DFT results

Task: estimate the r2SCAN+rVV10 result for monoclinic Ga12P11Sb (No. 8).
Answer: net magnetic moment μ 0.00 μB per atom